* substitutional fluorine impurity (F_O) in amorphous In-Ga-Zn-O of composition In:Ga:Zn = 1:4:1, at an O site originally bonded to Ga at 1.83 Å, Ga at 1.92 Å, Ga at 2.15 Å, Fermi level at the conduction band minimum, against ½F2 and ½O2: r2SCAN (remark: a learned potential made the glass; not checked against measurements; one site in one model; in a larger cell the conduction band may take its electrons) E$_f$ (q = -1) 0.71 eV
* gaseous PbO2, name: lead dioxide: ωB97M-V//ωB97X-D3(BJ) cation energy change on optimisation from the neutral molecule's geometry (cation isomerises) -3.74 eV, energy change on structural relaxation of the anion after vertical electron attachment -1.27 eV
* substrate-free Hf$_{0.5}$Zr$_{0.5}$O$_2$ film with a thickness of 6 cation layers, cut parallel to the (100) plane of the polar Pca21 crystal, polar axis c, Hf and Zr in alternate planes, 1×2 cell, bare, doped with 2 La for Hf and 1 O vacancy per 51 Å² cell, dopants in the middle layers: PBEsol on r2SCAN+rVV10 geometries (remark: not checked against measurements; the doped film is only metastable; its sign can depend on which middle layer the dopants took) change with doping in E$_{vac}$(high) − E$_{vac}$(low), with high and low denoting the faces as ranked before doping -0.67 eV
* 4H-SiC (P63mc) with N on 6.25% of the C sites (3.0×10²¹ cm⁻³), periodic array of neutral dopants, site beside 4 Si (quasi-cubic), at the undoped r2SCAN lattice, site symmetry 3m, no spin-orbit coupling: LAK on r2SCAN geometries (remark: not checked against measurements; another form is close in energy, and other methods may prefer it; the conduction band edge is ill-defined) dopant-induced shift of the lowest CBM sublevel -0.942 eV, spectral weight (split conduction band edge, lowest level) 25 %, ΔE of the second-lowest split CBM level (doped minus undoped) -0.040 eV, spectral weight of the second-lowest level of the split conduction band edge 63 %, 3rd-lowest CBM sublevel shift (doped minus undoped) 0.122 eV, spectral weight of the third-lowest level into which the conduction band edge splits 9 %
* AlB2-type LuB2 in P6/mmm: RPBE + Boltzmann transport with electron-phonon scattering (remark: the same calculation in r2SCAN missed its lab check) electrical resistivity due to phonon scattering at 295 K, current along a 10.0 μΩ·cm, phonon-limited electrical resistivity along c at 295 K 10.5 μΩ·cm, electron-phonon resistivity ρ$_e$-ph at 295 K (inverse of the orientationally averaged conductivity) 10.2 μΩ·cm, λ$_{mfp}$ at 295 K, from ρλ/ρ$_e$-ph 10.6 nm
* Y-doped wurtzite Al$_{0.75}$Sc$_{0.25}$N with Y on 16.7% of cation sites, (0001) film at +1% biaxial strain, one quasi-random Al28Sc12Y8N48 cell, lowest unconstrained path found for polarization reversal in 48 formula units: r2SCAN (remark: not checked against measurements) energy barrier for polarization reversal 41.8 meV per formula unit
* Al in place of one Mo atom 2.4 Å below the Si-terminated hexagonal MoSi2(10-11) surface: r2SCAN+rVV10 on rescaled rev-vdW-DF2 geometries (remark: the same calculation in rev-vdW-DF2 missed its lab check on pure metals) Al_Mo defect formation energy with chemical potentials from solid Al and solid Mo 2.56 eV, energy of the impurity at this site relative to the same kind of site 4.6 Å deep (negative means more stable here) -0.54 eV
* amorphous In-Ga-Zn-O (In:Ga:Zn = 4:2:3), H atom (neighbours Ga at 1.57 Å (which has 3 O), Zn at 2.13 Å (3 O); nearest O at 2.52 and 2.53 Å) at an O vacancy holding one H (charge -1; as H on metal; the missing O was bonded to 1 In, 1 Ga and 1 Zn; nearest metals Zn at 1.8 Å, In at 1.8 Å, In at 2.8 Å, In at 2.9 Å and Ga at 3.1 Å): LAK on r2SCAN geometries (remark: such values missed their lab check, which had only other elements; a learned potential made the glass; metals trap two of the electrons, and in HSE06 such forms are almost never as stable as charge +1) ²H quadrupole coupling C_Q (eQV_zz/h) 0.076 MHz, quadrupolar asymmetry 0.11
* bare copper(111), reaction Ru(tmm)(CO)3 → Ru(tmm)(CO)2* + CO* (Ru(tmm)(CO)3 = tricarbonyl(trimethylenemethane)ruthenium) at a full inhibitor layer of 2,2,6,6-tetramethyl-3,5-heptanedione (enol) (bound by Hthd → C11H19O2* + ½ H2; 1.3 per nm²), less one molecule per cell,, 1.48 nm² cell, gas at 10 Pa: transition-state theory on optB88-vdW//r2SCAN+rVV10 (remark: not checked against measurements; an unconfirmed saddle; the inhibitors move aside, over an unknown barrier; the product can fall back, so it assumes a further step that takes 1 s; with estimated vibrations) log10(r$_{net}$ / s⁻¹) per site at 150 °C, competing reactions neglected 1.9, log10(r$_{net}$ / s⁻¹) per site at 250 °C, competing reactions neglected -0.9, log10(r$_{net}$ / s⁻¹) per site at 350 °C, competing reactions neglected -2.8
* the gas-phase dissociation PFCl2 → PFCl + Cl: B2GP-PLYP-D3(BJ)//ωB97X-D3(BJ) (remark: not checked against measurements) bond dissociation energy (BDE) at 0 K 3.37 eV
* migration of the F atom deeper into Mo$_3$Si at its Si-terminated (110) surface, 1.5 F atoms/nm², from its most stable site up to 2.15 Å deep to that 2.15 to 4.3 Å deep: r2SCAN+rVV10 + harmonic transition-state theory on rescaled rev-vdW-DF2 geometries and vibrations (remark: not checked against measurements) decimal logarithm of the rate constant k in reciprocal seconds at 200 °C 6.4, decimal logarithm of the rate constant k in reciprocal seconds at 300 °C 7.5, decimal logarithm of the rate constant k in reciprocal seconds at 400 °C 8.3
* gas-phase dissociative electron attachment e⁻ + TMDSO → CH3SiH(O)CH3 + SiHMe2⁻, parent molecule: 1,1,3,3-tetramethyldisiloxane: CCSD(T)//ωB97X-D3(BJ) (remark: not checked against measurements) thermodynamic threshold energy at 0 K 4.87 eV
* reaction of SiHCl$_3$ with CH$_3$OH to form SiCl$_3$OCH$_3$ and H$_2$ in the gas phase: transition-state theory with Eckart tunneling on ωB97M-V//ωB97X-D3(BJ) (remark: this method missed its lab check on rates) log10 k$_{HPL}$ at 100 °C (k in cm³/molecule/s) -30.1, log10 k$_{HPL}$ at 200 °C (k in cm³/molecule/s) -26.9, log10 k$_{HPL}$ at 300 °C (k in cm³/molecule/s) -24.7, log10 k$_{HPL}$ at 400 °C (k in cm³/molecule/s) -23.1
* Si(100)-2×1:Cl, with a single Cl on every dimer atom, reaction Cl* + Ge2H6 → H* + GeH2(GeH3)Cl, 1.18 nm² cell: ωB97M-V//r2SCAN+rVV10 with a CCSD(T) cluster correction (remark: r2SCAN+rVV10 missed its lab check on barriers) E$_{TS}$ relative to the separated reactants 1.35 eV
* InGaZnO$_4$ quenched into the amorphous state at 270 K ps⁻¹, O atom (bonded to 3 Zn; to 1 In and 3 Zn without the defect; 2.92 Å from the defect) at an O vacancy holding one H (charge -1; as H on metal; the missing O was bonded to 1 In and 3 Zn; nearest metals In at 1.6 Å, In at 1.8 Å, Zn at 2.0 Å, Zn at 3.6 Å and In at 3.9 Å): HSE06 on r2SCAN geometries (remark: such values missed their lab check; a learned potential made the glass; metals trap two of the electrons, and in HSE06 such forms are almost never as stable as charge +1; includes a lasting rearrangement of the glass) ¹⁷O quadrupole coupling C_Q (eQV_zz/h) 4.94 MHz
* amorphous ternary oxide containing gallium and zinc in a mole ratio of 1 to 2, Ga atom (neighbours O at 1.83, 1.83, 1.84 and 1.88 Å; nearest metal Zn at 3.06 Å; 2.4 Å from the defect) at interstitial H (charge +1; as a hydroxyl; nearest metals Ga at 2.4 Å, Zn at 2.5 Å, Zn at 2.5 Å, Zn at 2.6 Å and Zn at 2.8 Å): LAK ΔSCF on r2SCAN geometries (remark: not checked against measurements; a learned potential made the glass; includes a lasting rearrangement of the glass; without the cell's charged background, about 0.2 eV higher per unit of positive charge) Ga 2p core-level shift (CLS) from the mean Ga binding energy in the pristine film 0.44 eV
* GaS/Ga$_2$S$_3$ heterobilayer with polar α-In$_2$Se$_3$-type Ga$_2$S$_3$, 1×1 on 1×1 cells, the polar layer strained to fit, the polar layer's dipole towards GaS, which lies on its fourfold side: optB86b-vdW (remark: not checked against measurements) energy per unit area required to separate the layers 19.37 meV/Å², van der Waals gap (distance between facing atomic planes) 3.120 Å, electric potential of the vacuum above relative to the vacuum below 1.433 V
* the reaction Ni(CH2CHCH2)(Cp)* → Ni(CH2CHCH)(Cp)* + H* on Ni/Si-terminated NiSi(111): rev-vdW-DF2 (remark: this method missed its lab check) E$_{TS}$ − E$_{IS}$, with the adsorbed reactant as initial state 1.24 eV, apparent activation energy relative to the gas-phase reactant -0.68 eV
* SiHCl$_3$(ads) → SiCl$_3$(ads) + H(ads) on Si-terminated IrSi(011) (axes b < a < c): rev-vdW-DF2 (remark: not checked against measurements) reaction energy relative to isolated adsorbed species, without coadsorbate interactions -1.40 eV
* gas-phase reaction Hf(vinyl)(OMe)3 → HfH(OMe)3 + C2H2: transition-state theory on r2SCAN-D4//PBE0-D3(BJ) (remark: not checked against measurements) log10 of the high-pressure-limit unimolecular rate constant k∞ in s⁻¹ at 200 °C -9.1, log10 of the high-pressure-limit unimolecular rate constant k∞ in s⁻¹ at 300 °C -5.1, log10 of the high-pressure-limit unimolecular rate constant k∞ in s⁻¹ at 400 °C -2.3
* Rh in Fm-3m, Ag migration by the vacancy mechanism, on Rh's site, paired with a vacancy of Rh: r2SCAN (remark: this method missed its lab check on differences between solutes) activation energy for diffusion including vacancy formation, thermal equilibrium vacancies 3.48 eV, extrinsic diffusion activation energy (fixed vacancy concentration) 1.64 eV
* β-Si3N4(0001) with 6.0 NH2 and 6.0 NH per nm², reaction N-H* + Sn(NMe2)4 → N-Sn(NMe2)3* + HNMe2 (first ligand exchange), 1.50 nm² cell: transition-state theory on rev-vdW-DF2//r2SCAN+rVV10 (remark: r2SCAN+rVV10 missed its lab check on barriers; a higher saddle may lie on the way) log₁₀ of the first-order rate constant for reaction from the adsorbed state, in s⁻¹, at 100 °C 0.0, log₁₀ of the first-order rate constant for reaction from the adsorbed state, in s⁻¹, at 200 °C 2.7, log₁₀ of the first-order rate constant for reaction from the adsorbed state, in s⁻¹, at 300 °C 4.5, log₁₀ of the first-order rate constant for reaction from the adsorbed state, in s⁻¹, at 400 °C 5.7
* dissociation of adsorbed Al(CH$_3$)$_3$Cl into adsorbed Al(CH$_3$)$_3$ and Cl on the Al/Rh-terminated RhAl(110) surface: optB88-vdW//rev-vdW-DF2 (remark: the same calculation in rev-vdW-DF2 missed its lab check; a pose with a barely broken bond is lower) E$_{TS}$ − E$_{IS}$, with the adsorbed reactant as initial state 0.14 eV
* Si dangling bond (backed by two Si and one O) with P in place of the Si near the interface of HfO2 on Si(001), 0.5 Å into the Si from interface 1, the upper (001) face of Si against HfO2: HSE06 (remark: one site in one model; this method missed its lab check) isotropic hyperfine constant a$_{iso}$ for P$\bar{3}$1 on the atom carrying the most spin, charge state -1 122.1 MHz